Simulation summary

[CCSD(T)//ωB97X-D3(BJ)] gas-phase dissociative electron attachment e⁻ + TiCl2(OMe)2 → TiCl(OMe)2⁻ + Cl (remark: not checked against measurements; a large triples correction; a ground state's spin is unsure): thermochemical threshold energy at 0 K = 3.80 eV
[r²SCAN+rVV10] antipolar orthorhombic Pbca ZrO2 with cation fractions of 3.12% aluminum and 3.12% vanadium, stress-free, one quasi-random Zr30AlVO64 cell: effective coordination number of Al = 5.6, mean bond length of Al = 1.975 Å, effective coordination number of Zr = 6.8, mean bond length of Zr = 2.146 Å, effective coordination number of V = 5.0, mean bond length of V = 1.906 Å
[ωB97X-D3(BJ)] gas-phase oxidative-addition pathway from RhCl(PF3) + H2S to RhH(SH)Cl(PF3): reaction entropy at 298 K and 1 bar = -154.6 J/(mol K), zero-point contribution to the reaction enthalpy = 9.0 kJ/mol
[HSE06] wurtzite AlN (space group P6_3mc), (Zn_Al–Ca_Al) defect complex, charge 0, spin 1, about C1 symmetry, nucleus: N with 2 Al at 1.86 Å, 1 Zn at 2.04 Å and 1 Ca at 2.20 Å, 3.8 Å from the atom with the most spin: principal ¹⁴N hyperfine value (smallest in size) = -5.98 MHz, principal ¹⁴N hyperfine value (middle in size) = -6.50 MHz, principal ¹⁴N hyperfine value (largest in size) = 44.9 MHz, core-polarization part of the isotropic ¹⁴N hyperfine coupling = -17.1 MHz
[r²SCAN+rVV10] borosilicate glass (Si30B8O72 model, Si:B = 15:4), one HF molecule, at one cell's lowest site, centred 2.53 Å from the nearest atom of the undisturbed glass, closest contact H to O 1.62 Å, at rest (remark: the glass is a bond-switching model): harmonic wavenumber of the guest with the glass held still (highest mode) = 3350 cm-1, harmonic wavenumber of the guest with the glass held still (2nd highest mode) = 820 cm-1, harmonic wavenumber of the guest with the glass held still (3rd highest mode) = 720 cm-1, harmonic wavenumber of the guest with the glass held still (4th highest mode) = 230 cm-1, harmonic wavenumber of the guest with the glass held still (5th highest mode) = 130 cm-1, harmonic wavenumber of the guest with the glass held still (6th highest mode) = 90 cm-1
[r²SCAN+rVV10//rev-vdW-DF2] the reaction Ir(EtCp)* → Ir(cyclo[C(CH2CH2)CHCHCHCH])* + H* on Ir(100) (remark: this method puts whole depositions too far uphill; an adsorbate's ring lies on the surface, and has nearly left its metal): reaction energy (each species adsorbed separately) = -0.65 eV
[r²SCAN on HSE06 geometries] α-GaN, (Ga_i–B_Ga) defect complex, charge 0, spin 1/2, about Cs symmetry, nucleus: Ga with 3 N at 1.94 to 1.95 Å and 1 B at 2.00 Å, 2.99 Å from the atom with the most spin (remark: the isotropic part lacks core polarization; in a test radical the isotropic part was over 25% off the all-electron value): isotropic ⁶⁹Ga hyperfine coupling a = 719 MHz, axial ⁶⁹Ga hyperfine coupling b (A∥ = a + 2b) = 45.1 MHz
[r²SCAN with HSE06 band edges] ferroelectric LiNbO3 (space group R3c), Re_Li (remark: a charge may not be stable; such peaks were too low in GaN): emission peak if radiative (hole capture at charge +3) = 1.49 eV
[r2SCAN] Ga2O3 (space group R-3c), corundum-type structure, in shear on (0001) along [1-100], other stresses relaxed: strain energy (at 1.4% shear strain) = 0.5 meV/atom, strain energy (at 3.5% shear strain) = 3.1 meV/atom, strain energy (at 7% shear strain) = 12.0 meV/atom, strain energy (at 10.5% shear strain) = 25.7 meV/atom, strain energy (at 14% shear strain) = 43.0 meV/atom, strain energy (at 14.9% shear strain) = 47.4 meV/atom
[LDA on r²SCAN+rVV10 geometries] free-standing (111) slab of monoclinic (P21/c) ZrO2 with 6 cation layers, bare, doped with 2 La for Zr and 1 O vacancy per 49 Å² cell, dopants in the middle layers (remark: not checked against measurements): solution energy (taking up hexagonal La2O3 and giving off monoclinic ZrO2) = 0.787 eV per La, magnitude of the change on doping in the vacuum-level step = 0.42 eV
[r2SCAN] Ta5N6 (space group P63/mcm), Bi on N's site: Bader charge of Bi = 0.51 e, magnetic moment of Bi = 0 μB, relaxation volume = 16.5 Å³, shortest Bi-N distance = 2.41 Å, shortest Bi-Ta distance = 2.73 Å
[CCSD(T)//ωB97X-D3(BJ)] gas-phase formation of SiH3Cl and AlH2(CH3) from SiH2ClCH3 and AlH3 via ligand exchange (remark: not checked against measurements): reaction enthalpy at 298 K = 7.2 kJ/mol